Calculated properties

| compound | case | functional | remark | result |
|---|---|---|---|---|
| amorphous Ga-Zn oxide (Ga:Zn = 5:1) | Ga atom (bonded to 5 O; 3.87 Å from the defect) at an O vacancy (charge +2; the missing O was bonded to 3 Ga and 1 Zn; nearest metals Zn at 2.3 Å, Ga at 2.4 Å, Ga at 2.5 Å, Ga at 2.6 Å and Ga at 3.2 Å) | LAK on r²SCAN geometries | such values missed their lab check; a learned potential made the glass; includes a lasting rearrangement of the glass | quadrupole coupling C_Q of ⁷¹Ga -27.7 MHz |
| amorphous In-Ga oxide (In:Ga = 1:2) | Ga atom (bonded to 4 O; 3.20 Å from the defect) at an O vacancy holding one H (charge +1; as H on metal; the missing O was bonded to 3 Ga; nearest metals Ga at 1.9 Å, Ga at 2.3 Å, Ga at 2.7 Å, Ga at 2.9 Å and Ga at 2.9 Å) | LAK on r²SCAN geometries | such values missed their lab check; a learned potential made the glass | quadrupole coupling C_Q of ⁷¹Ga -20.1 MHz |
| amorphous Ga-Zn-O with Ga:Zn = 2:1 | Ga atom (bonded to 4 O; 2.80 Å from the defect) at an O vacancy holding two H (charge 0; as two H on metals; the missing O was bonded to 2 Ga and 1 Zn; nearest metals Ga at 2.0 Å, Zn at 2.0 Å, Ga at 2.3 Å, Ga at 3.2 Å and Ga at 3.2 Å) | LAK on r²SCAN geometries | such values missed their lab check; a learned potential made the glass | quadrupole coupling C_Q of ⁷¹Ga -19.2 MHz |
| amorphous In-Ga-O with In:Ga = 1:5 | Ga atom (bonded to 4 O; 3.93 Å from the defect) at an O vacancy holding one H (charge +1; as H on metal; the missing O was bonded to 3 Ga; nearest metals Ga at 2.0 Å, Ga at 2.1 Å, Ga at 2.2 Å, In at 3.5 Å and In at 3.7 Å) | r2SCAN | such values missed their lab check; a learned potential made the glass | quadrupole coupling C_Q of ⁷¹Ga 15.0 MHz; field-gradient asymmetry η 0.78 |